First-principles data

[transition-state theory on ωB97M-V//PBE0-D3(BJ)] the gas-phase reaction Hf(tBu)(NMe2)3 → HfH(NMe2)3 + Me2C=CH2 (remark: not checked against measurements): log10 of the high-pressure-limit rate constant in s⁻¹ at 200 °C = -2.9, log10 of the high-pressure-limit rate constant in s⁻¹ at 300 °C = 0.0, log10 of the high-pressure-limit rate constant in s⁻¹ at 400 °C = 2.0